1. glassy SiC₀.₃₇ (mass density 2.223 g cm⁻³): r²SCAN+rVV10 (remark: a learned potential made the glass; this method failed its lab check; its conductivities tend to be low) Allen–Feldman thermal conductivity κAF at T = 100 K 0.368 W m-1 K-1, Allen–Feldman thermal conductivity κAF at T = 150 K 0.517 W m-1 K-1, Allen–Feldman thermal conductivity κAF at T = 200 K 0.607 W m-1 K-1, Allen–Feldman thermal conductivity κAF at T = 250 K 0.662 W m-1 K-1, Allen–Feldman thermal conductivity κAF at T = 400 K 0.737 W m-1 K-1, Allen–Feldman thermal conductivity κAF at T = 500 K 0.757 W m-1 K-1
2. amorphous Co65Hf18Nb10Ta7: r2SCAN (remark: a learned potential made the glass; this method failed its lab check) vibrational thermal conductivity at 300 K 0.55 W m-1 K-1
3. glassy In-Ge-Sn-Si-O (cation ratio In:Ge:Sn:Si = 57:22:13:8): r²SCAN+rVV10 (remark: a learned potential made the glass; this method failed its lab check; its conductivities tend to be low) Allen–Feldman thermal conductivity κAF at T = 600 K 0.764 W m-1 K-1
4. amorphous Zn52In33Si15 oxide: r²SCAN+rVV10 (remark: a learned potential made the glass) harmonic vibrational heat capacity per unit mass at 100 K 0.210 kJ/(kg K), harmonic vibrational heat capacity per unit mass at 150 K 0.298 kJ/(kg K), harmonic vibrational heat capacity per unit mass at 200 K 0.366 kJ/(kg K), harmonic vibrational heat capacity per unit mass at 250 K 0.416 kJ/(kg K), harmonic vibrational heat capacity per unit mass at 300 K 0.453 kJ/(kg K), harmonic vibrational heat capacity per unit mass at 400 K 0.501 kJ/(kg K)
5. glassy Si₂₅.₂Ca₁₅.₅O₄₆.₃N₁₃.₁: r²SCAN+rVV10 (remark: a learned potential made the glass) harmonic vibrational heat capacity per unit mass at 100 K 0.271 kJ/(kg K), harmonic vibrational heat capacity per unit mass at 150 K 0.423 kJ/(kg K), harmonic vibrational heat capacity per unit mass at 200 K 0.545 kJ/(kg K), harmonic vibrational heat capacity per unit mass at 250 K 0.642 kJ/(kg K), harmonic vibrational heat capacity per unit mass at 300 K 0.721 kJ/(kg K), harmonic vibrational heat capacity per unit mass at 400 K 0.836 kJ/(kg K)
6. glassy iron-boron-phosphorus (57 at.% Fe, 25 at.% B and 18 at.% P): r2SCAN (remark: a learned potential made the glass) harmonic vibrational heat capacity per unit mass at 500 K 0.574 kJ/(kg K), harmonic vibrational heat capacity per unit mass at 600 K 0.587 kJ/(kg K)
7. glassy Sr-doped HfO₂ (16 cation % Sr): r2SCAN (remark: a learned potential made the glass) low-frequency dielectric constant 18.828
8. glassy ITZO (Sn:Zn:In = 39:31:30): r²SCAN+rVV10 (remark: a learned potential made the glass) density 6.564 g/cm3, Young's modulus (Y) 118.761 GPa, ⟨CN_cation⟩ 5.414, mean bond length 2.081 Å, per-atom formation energy -1.729 eV atom⁻¹
9. amorphous Al55Hf45 oxynitride with 46% N: r²SCAN+rVV10 (remark: a learned potential made the glass) minimum thermal conductivity at 300 K (Cahill-Pohl model) 1.1 W m-1 K-1, glass-limit thermal conductivity from Cahill's formula for T ≫ ΘD 1.3 W m-1 K-1, longitudinal elastic wave speed 5.88 km/s, transverse sound speed cT 3.10 km/s
10. glassy HfSiO₄, C substitutional on Si, mean over sites: HSE06 (remark: this method missed its lab check; a learned potential made the glass; only 1 of 6 sites gave a value) Et − EV, vertical transition +1 → 0 3.36 eV, vertical CTL (+1 → 0) depth from the CBM 2.52 eV, Et − EV, vertical transition -1 → -2 5.70 eV, vertical CTL (-1 → -2) depth from the CBM 0.23 eV
11. amorphous Ti51Ta24Te25 oxide: r²SCAN+rVV10 (remark: a learned potential made the glass; this method failed its lab check; its conductivities tend to be low) κ at 300 K in the Allen-Feldman model 0.809 W m-1 K-1, thermal diffusivity κ/(ρc) at 300 K 0.340 mm²/s
12. amorphous B55C33N12 at 3.109 g/cm³: r²SCAN+rVV10 (remark: a learned potential made the glass; the glass is under strong stress) harmonic vibrational heat capacity per unit mass at 100 K 0.0945 kJ/(kg K), harmonic vibrational heat capacity per unit mass at 150 K 0.251 kJ/(kg K), harmonic vibrational heat capacity per unit mass at 200 K 0.446 kJ/(kg K), harmonic vibrational heat capacity per unit mass at 250 K 0.649 kJ/(kg K), harmonic vibrational heat capacity per unit mass at 300 K 0.842 kJ/(kg K), harmonic vibrational heat capacity per unit mass at 400 K 1.17 kJ/(kg K)
13. glassy Al-Si-Ba-O (cation ratio Al:Si:Ba = 72:22:6): r²SCAN+rVV10 (remark: a learned potential made the glass) harmonic vibrational heat capacity per unit mass at 100 K 0.226 kJ/(kg K), harmonic vibrational heat capacity per unit mass at 150 K 0.373 kJ/(kg K), harmonic vibrational heat capacity per unit mass at 200 K 0.502 kJ/(kg K), harmonic vibrational heat capacity per unit mass at 250 K 0.609 kJ/(kg K), harmonic vibrational heat capacity per unit mass at 300 K 0.696 kJ/(kg K), harmonic vibrational heat capacity per unit mass at 400 K 0.818 kJ/(kg K)
14. glassy Al₂O₃, Ta substitutional on Al, mean over sites: r2SCAN (remark: the same calculation in HSE06 failed its lab check; a learned potential made the glass) ε(2+/+) − Ev 2.43 eV, ε(+/0) − Ev 3.23 eV, ε(0/−) − Ev 3.81 eV, ε(+/−) − Ev 3.52 eV
15. amorphous Ta72Si28 oxide: r²SCAN+rVV10 (remark: a learned potential made the glass) harmonic vibrational heat capacity per unit mass at 100 K 0.140 kJ/(kg K), harmonic vibrational heat capacity per unit mass at 150 K 0.206 kJ/(kg K), harmonic vibrational heat capacity per unit mass at 200 K 0.259 kJ/(kg K), harmonic vibrational heat capacity per unit mass at 250 K 0.300 kJ/(kg K), harmonic vibrational heat capacity per unit mass at 300 K 0.332 kJ/(kg K), harmonic vibrational heat capacity per unit mass at 400 K 0.377 kJ/(kg K)
16. amorphous Hf62Sc38 oxide: r²SCAN+rVV10 (remark: a learned potential made the glass; this method failed its lab check; its conductivities tend to be low) Allen–Feldman thermal conductivity κAF at T = 100 K 0.415 W m-1 K-1, Allen–Feldman thermal conductivity κAF at T = 150 K 0.595 W m-1 K-1, Allen–Feldman thermal conductivity κAF at T = 200 K 0.732 W m-1 K-1, Allen–Feldman thermal conductivity κAF at T = 250 K 0.829 W m-1 K-1, Allen–Feldman thermal conductivity κAF at T = 400 K 0.982 W m-1 K-1, Allen–Feldman thermal conductivity κAF at T = 500 K 1.03 W m-1 K-1